Simulation summary

Al2FeO6Ru [No. 146], +0.75% (0001) biaxial strain | PET-OMat-S (machine-learned potential) | energy relative to the unstrained cell: 1.309 meV/atom | mean in-plane stress, positive in tension: 2.829 GPa
HfO4Si [No. 65], +1.5% strain along the [001] axis, no transverse cell relaxation | DFT (PBE) | energy relative to the unstrained cell: 3.147 meV/atom | uniaxial stress, positive in tension: 6.904 GPa
Mn2O6TiZr [No. 146], +1.2% (0001) biaxial strain | MACE-MPA-0 (machine-learned potential) (remark: not the ground state) | energy relative to the unstrained cell: 3.392 meV/atom | mean in-plane stress, positive in tension: 3.715 GPa
Ba4HfO6 [No. 167], +0.5% (0001) biaxial strain | PET-OMat-S+D3(BJ) (machine-learned potential) | energy relative to the unstrained cell: 0.451 meV/atom | mean in-plane stress, positive in tension: 0.780 GPa